First-principles data

## ScZrF₇ (P4₂nm, tetragonal)
r²SCAN results
net magnetic moment: 0.0 μB/atom

## Ba₂UO₅ (Pnma, orthorhombic)
r²SCAN results
net magnetic moment: 0.0 μB/atom